First-principles data

compound; system; functional; remark; result
bare RuAl (110) substrate; "C atom (in CH3; bonded to 3 H, and to 2 Ru of the surface) of reacted SiMe3(NHSiMe3) (split into C5H16NSi2 (on Ru) and CH3 (on Ru)), 1.00 nm⁻² coverage"; r²SCAN+rVV10; other products may be lower; "distance from C to its nearest bonded H neighbour 1.09 angstrom; length of the longest carbon–hydrogen bond 1.19 angstrom; shortest C(adsorbate)–Ru(surface) bond length 2.21 angstrom; longest C–Ru(surf) bond length 2.28 angstrom; z − z(top heavy atom of the adsorbate-free surface) 1.9 angstrom"
gaseous Sb(SH)3; name: tris(sulfanyl)antimony; binary-encounter-Bethe (BEB) theory on Hartree-Fock orbitals with an ωB97M-V threshold; not checked against measurements; "peak value of the total electron ionisation cross-section Q_ion 16.2 Å²; electron energy at the ionization cross section maximum 60 eV"
tBuOH adsorbed on bare cubic TaN(100), distorted; undissociated, 0.65 molecules/nm²; rev-vdW-DF2; "the thin slab distorts; the surface is metastable, as it has a lower form"; shortest bond from adsorbate O to surface Ta 2.23 angstrom
AlN(10-10), with one NH2 on each top Al and one H on each top N, after replacing 6.5 NH2 per nm² by F; cell area 0.93 nm²; r²SCAN+rVV10; -; "mean net atomic charge (Bader) of added F with 1 Al neighbours -0.88 e; r(F-Al), average bond length for added F atoms bonded to 1 Al 1.663 angstrom"